We ran ωB97X-D3(BJ) on gaseous Si(NMe2)⁺ (singlet, cation of: (dimethylamido)silicon) and found that its internuclear separation R(Si–N) is 1.640 Å.
We ran B3LYP-D4/C-PCM on the fifth intermediate in the aqueous cleavage of the Si-N bond of Si(NH2)2F-NHSiH3 (a cluster model of silicon nitride) by water (6 further explicit waters, in pure water, associative path; at this point: adduct) and found that its Si–N distance to the leaving group is 2.011 Å, its new Si–O bond length is 1.604 Å and its new bond–leaving group bond angle is 93 deg.
When the first intermediate in the aqueous cleavage of the Si-N bond of Si(OH)3-NH2 (a cluster model of silicon nitride) by water (helped by ethylenediamine) (3 further explicit waters, etchant at 1 mol/L, associative path; at this point: adduct) is calculated with B3LYP-D4/C-PCM, the Si–N distance to the leaving group is 2.036 Å.
We ran B3LYP-D4/C-PCM on the sixth transition state in the aqueous cleavage of the Si-N bond of Si(NH2)2F-NHSiH3 (a cluster model of silicon nitride) by H3PO4 (1 further explicit water, etchant at 1 mol/L, associative path; at this point: Si-N breaks) and found that its Si–N distance to the leaving group is 3.070 Å and its modulus of the imaginary frequency ω$_{i}$ is 61 cm^-1.
We ran ωB97X-D3(BJ) on the gas-phase reaction Si(CH3)3(NHSi(CH3)3) + Si(NH2)4 → Si(CH3)3(NH2) + Si(CH3)3(NHSi(NH2)3) (second reactant: a molecular model of an amino group; surface modeled: silicon nitride) and found that its Si–N bond distance (reacting bond, first reactant) is 1.73 Å, its Mayer's bond order for the reacting silicon-nitrogen bond in the first-listed reactant is 1.08, its q$_{Hirshfeld}$(Si) at the reaction site in the first reactant is 0.42 e, its length of the reacting Si–N bond in the second reactant is 1.72 Å, its Mayer bond order in reactant 2 of the Si–N bond involved in the reaction is 1.18 and its silicon partial charge in reactant 2 (Hirshfeld scheme) is 0.46 e.
When the gas-phase reaction Si(CH3)2(N(CH3)2)2 + cyclo[NHSiH2NHSiH2] → Si(CH3)2(N(CH3)2)(cyclo[NSiH2NHSiH2]) + HN(CH3)2 (second reactant: a molecular model of a silazane ring of two Si; surface modeled: silicon nitride) is calculated with ωB97X-D3(BJ), the Si–N bond distance (reacting bond, first reactant) is 1.73 Å, the Mayer's bond order for the reacting silicon-nitrogen bond in the first-listed reactant is 1.09 and the first reactant's Hirshfeld charge on silicon is 0.43 e.
We ran B3LYP-D4/C-PCM on the fourth transition state in the aqueous cleavage of the Si-N bond of Si(NH2)3-N(SiH3)2 (a cluster model of silicon nitride) by H3PO4 with H3O⁺ (3 further explicit waters, etchant at 1 mol/L, its parts already together, associative path; at this point: H transfer) and found that its Si–N distance to the leaving group is 1.804 Å and its modulus of the imaginary frequency ω$_{i}$ is 796 cm^-1.
We ran B3LYP-D4/C-PCM on the first intermediate in the aqueous cleavage of the Si-N bond of Si(NHSiH3)2F-NHSiH3 (a cluster model of silicon nitride) by water (helped by ethylenediamine) (3 further explicit waters, etchant at 1 mol/L, associative path; at this point: adduct) and found that its Si–N distance to the leaving group is 1.737 Å, its new Si–O bond length is 1.883 Å and its new bond–leaving group bond angle is 90 deg.
When the second activated complex formed as HCl breaks the Si–N bond of Si(NHSiH$_{3}$)$_{2}$F–NHSiH$_{3}$ (a cluster mimicking silicon nitride) in aqueous medium (3 further explicit waters, etchant at 1 mol/L, its parts already together, associative path; at this point: Si-N breaks) is calculated with B3LYP-D4/C-PCM, the Si–N distance to the leaving group is 2.714 Å and the modulus of the imaginary frequency ω$_{i}$ is 76 cm^-1.
We ran B3LYP-D4/C-PCM on the first transition state for H$_{3}$PO$_{4}$-assisted hydrolysis of the Si–N bond in Si(CH$_{3}$)(NH$_{2}$)$_{2}$-NHSiH$_{3}$ (SiCN cluster model) in aqueous solution (3 further explicit waters, etchant at 1 mol/L, associative path; at this point: Si-O forms) and found that its Si–N distance to the leaving group is 1.733 Å, its modulus of the imaginary frequency ω$_{i}$ is 75 cm^-1, its forming Si–O bond distance is 2.734 Å and its angle of the bond being formed to the leaving-group bond is 73 deg.
We ran B3LYP-D4/C-PCM on the fourth intermediate in the aqueous cleavage of the Si-N bond of Si(NH2)2F-NHSiH3 (a cluster model of silicon nitride) by HF2⁻ with NH4⁺ (3 further explicit waters, etchant at 1 mol/L, its parts already together, associative path; at this point: adduct) and found that its Si–N distance to the leaving group is 1.920 Å.
We ran B3LYP-D4/C-PCM on the fourth transition state in the aqueous cleavage of the Si-N bond of Si(NH2)3-NHSi(NH2)3 (a cluster model of silicon nitride) by OH⁻ (3 further explicit waters, etchant at 1 mol/L, associative path; at this point: Si-N breaks and 2 H transfers) and found that its Si–N distance to the leaving group is 2.125 Å and its modulus of the imaginary frequency ω$_{i}$ is 895 cm^-1.
We ran B3LYP-D4/C-PCM on the third intermediate in the aqueous cleavage of the Si-N bond of Si(NH2)F2-NHSiH3 (a cluster model of silicon nitride) by acid hydrolysis with H3O⁺ (3 further explicit waters, etchant at 1 mol/L, associative path; at this point: adduct) and found that its Si–N distance to the leaving group is 1.909 Å, its new Si–O bond length is 1.624 Å and its new bond–leaving group bond angle is 96 deg.
We ran B3LYP-D4/C-PCM on the fourth transition state in the aqueous cleavage of the Si-N bond of Si(NH2)F2-N(SiH3)2 (a cluster model of silicon nitride) by HF with H3O⁺ (3 further explicit waters, etchant at 1 mol/L, its parts already together, associative path; at this point: H transfer) and found that its Si–N distance to the leaving group is 1.990 Å and its modulus of the imaginary frequency ω$_{i}$ is 345 cm^-1.
When the transition state of the gas-phase reaction Si(CH3)3(NHSi(CH3)3) + Si(OH)3(Si(OH)3) → Si(CH3)3(Si(OH)3) + Si(CH3)3(NHSi(OH)3) (singlet path; second reactant: a molecular model of an oxygen vacancy, which is an Si-Si bond; surface modeled: silica) is calculated with ωB97X-D3(BJ), the forming Si–N bond length is 1.81 Å and the Mayer bond order of the forming Si-N bond is 0.82.
When the transition state of the gas-phase reaction Si(CH3)2(N(CH3)2)2 + SiH(NH2)3 → SiH(CH3)2(N(CH3)2) + Si(NH2)3(N(CH3)2) (singlet path; second reactant: a molecular model of a hydride on nitride; surface modeled: silicon nitride) is calculated with ωB97X-D3(BJ), the length of the breaking Si–N bond is 2.14 Å, the Mayer bond order (MBO) of the Si–N bond being broken is 0.47, the length of the breaking Si–H bond is 1.97 Å, the Mayer bond order (MBO) of the Si–H bond being broken is 0.17, the forming Si–H bond length is 1.55 Å and the Mayer bond order of the forming Si-H bond is 0.68.
When the fourth transition state in the aqueous cleavage of the Si-N bond of Si(NH2)(OH)2-N(SiH3)2 (a cluster model of silicon nitride) by HF (3 further explicit waters, etchant at 1 mol/L, associative path; at this point: Si-N breaks) is calculated with B3LYP-D4/C-PCM, the Si–N distance to the leaving group is 2.328 Å and the modulus of the imaginary frequency ω$_{i}$ is 181 cm^-1.
When the seventh transition state in the aqueous cleavage of the Si-N bond of Si(NHSiH3)2F-NHSiH3 (a cluster model of silicon nitride) by water (helped by H3PO4) (3 further explicit waters, etchant at 1 mol/L, associative path; at this point: H transfer) is calculated with B3LYP-D4/C-PCM, the Si–N distance to the leaving group is 2.001 Å and the modulus of the imaginary frequency ω$_{i}$ is 916 cm^-1.
We ran B3LYP-D4/C-PCM on the first transition state for H$_{3}$PO$_{4}$-assisted hydrolysis of the Si–N bond in Si(NH$_{2}$)$_{3}$-NHCH$_{3}$ (SiCN cluster model) in aqueous solution (3 further explicit waters, etchant at 1 mol/L, associative path; at this point: Si-O forms) and found that its Si–N distance to the leaving group is 1.897 Å, its modulus of the imaginary frequency ω$_{i}$ is 126 cm^-1, its forming Si–O bond distance is 2.409 Å and its angle of the bond being formed to the leaving-group bond is 167 deg.
When the intermediate in the aqueous cleavage of the Si-N bond of Si(NH2)3-NH2 (a cluster model of silicon nitride) by acetic acid (3 further explicit waters, etchant at 1 mol/L, associative path; at this point: adduct) is calculated with B3LYP-D4/C-PCM, the Si–N distance to the leaving group is 2.000 Å, the new Si–O bond length is 1.841 Å and the new bond–leaving group bond angle is 176 deg.
When the second intermediate in the aqueous cleavage of the Si-N bond of Si(NH2)2(OH)-NHSiH3 (a cluster model of silicon nitride) by H3PO4 with H3O⁺ (3 further explicit waters, etchant at 1 mol/L, its parts already together, associative path; at this point: adduct) is calculated with B3LYP-D4/C-PCM, the Si–N distance to the leaving group is 1.938 Å.
When the second transition state in the aqueous cleavage of the Si-N bond of Si(OSiH3)2(NH2)-NHSiH3 (a cluster model of silicon oxynitride) by F⁻ (3 further explicit waters, etchant at 1 mol/L, associative path; at this point: H transfer) is calculated with B3LYP-D4/C-PCM, the Si–N distance to the leaving group is 1.725 Å and the modulus of the imaginary frequency ω$_{i}$ is 444 cm^-1.
When the fourth intermediate in the aqueous cleavage of the Si-N bond of Si(OH)3-N(SiH3)2 (a cluster model of silicon nitride) by HF with H3PO4 (3 further explicit waters, etchant at 1 mol/L, its parts already together, associative path; at this point: adduct) is calculated with B3LYP-D4/C-PCM, the Si–N distance to the leaving group is 2.055 Å, the new Si–F bond length is 1.684 Å and the new bond–leaving group bond angle is 176 deg.
When the third transition state in the aqueous cleavage of the Si-N bond of SiF3-N(SiH3)2 (a cluster model of silicon nitride) by HF with HCl (3 further explicit waters, etchant at 1 mol/L, its parts already together, associative path; at this point: Si-O forms and H transfer) is calculated with B3LYP-D4/C-PCM, the Si–N distance to the leaving group is 1.954 Å, the modulus of the imaginary frequency ω$_{i}$ is 71 cm^-1, the forming Si–O bond distance is 3.012 Å and the angle of the bond being formed to the leaving-group bond is 85 deg.